First-principles data

According to r2SCAN, Cs1 Ge2 Ir12 Sc4 Zn2 (#139) has a shear modulus of 61 GPa and a Young's modulus of 152 GPa.

At the HSE06+D3 level, Cs6 Sb2 Se7 (#2) shows a net moment of 0.00 μB per atom.